First-principles data

## CuTi2O2(PO4)2 (P21/c)
r2SCAN meta-GGA results
isochoric specific heat at 298 K: 0.651 J/(g K)

## Cr5CsS8 (C2/m)
r2SCAN meta-GGA results
isochoric specific heat at 298 K: 0.477 J/(g K)

## Al2Ca3P4 (C2/c)
r2SCAN meta-GGA results
isochoric specific heat at 298 K: 0.667 J/(g K)

## ordered Ba1.5Sr0.5NF (Cm)
r2SCAN meta-GGA results
isochoric specific heat at 298 K: 0.332 J/(g K)

## cubic Rb2Se
r2SCAN+rVV10 results
isochoric specific heat at 298 K: 0.296 J/(g K)

## ordered Mg0.5Zn0.5SiO3 (C2/c)
r2SCAN meta-GGA results
isochoric specific heat at 298 K: 0.677 J/(g K)

## Ta3SBr7 (Cm)
r2SCAN+rVV10 results
isochoric specific heat at 298 K: 0.228 J/(g K)

## α-Bi2O5Se
r2SCAN+rVV10 results
isochoric specific heat at 298 K: 0.281 J/(g K)

## InCd2AgS4 (I-42m)
r2SCAN+rVV10 results
isochoric specific heat at 298 K: 0.320 J/(g K)

## PdFe2MgO6 (R3)
r2SCAN+U results
isochoric specific heat at 298 K: 0.552 J/(g K)

## stillwellite (CeSiBO5) (P31)
r2SCAN+U results
isochoric specific heat at 298 K: 0.476 J/(g K)

## GaCdAsS (R3m)
r2SCAN meta-GGA results
isochoric specific heat at 298 K: 0.320 J/(g K)

## SrSiO3 (Pna21)
r2SCAN meta-GGA results
isochoric specific heat at 298 K: 0.531 J/(g K)

## MgTi2O2(PO4)2 (P21/c)
r2SCAN meta-GGA results
isochoric specific heat at 298 K: 0.714 J/(g K)

## CdSe (R3m)
r2SCAN+rVV10 results
isochoric specific heat at 298 K: 0.251 J/(g K)

## PdBaO2 (Cmcm)
r2SCAN meta-GGA results
isochoric specific heat at 298 K: 0.304 J/(g K)